gaseous Mo(allyl)(CO), name: (allyl)(carbonyl)molybdenum | ωB97M-V without VV10//ωB97X-D3(BJ) (remark: a ground state's spin is unsure) | dipole moment: 4.74 D